## tetragonal RbK4AgO2Te (P4/mmm)
AM05 results
calculated band gap: 1.63 eV

## tetragonal K2PbF2Cl2 (I4/mmm)
HSE06 results
calculated band gap: 4.50 eV

## orthorhombic HgCd3O4 (Pmmm), +1.5% axial strain in the [010] direction
optB88-vdW results
calculated band gap: 0.00 eV

## Cu2Si (P4/nmm)
HSE06 results
calculated band gap: 0.00 eV

## tetragonal Fe6Ga2C (P4/mmm)
HSE06 results
calculated band gap: 0.00 eV

## orthorhombic CdPtSn2O6 (Cmmm), +1.5% [001] uniaxial strain, lateral dimensions fixed
HSE06 results
remark: doubtful
calculated band gap: 0.22 eV

## Rb2AuH5 (I4mm), +2.4% biaxial strain in the (001) plane
GW (G0W0@r²SCAN) results
calculated band gap: 3.79 eV

## Na2LiSb (F-43m)
r²SCAN results
calculated band gap: 1.21 eV

## zinc-blende beryllium telluride, shear strain of +4.5% between the [110] and [001] directions
MGGAC results
calculated band gap: 2.65 eV
measured: unstrained BeTe (F-43m): band gap 2.8 eV (indirect)

## CsK2Co3Se6 (C2/m)
HSE06 results
calculated band gap: 1.53 eV

## orthorhombic Sn2Mo2CGe3 (Pmm2)
r²SCAN results
remark: doubtful: it relaxed to a cell whose proportions differ from the given one's by over 8%
calculated band gap: 0.00 eV

## zinc-blende boron phosphide
LDA results
calculated band gap: 1.15 eV
measured: band gap 2.0 eV (298 K)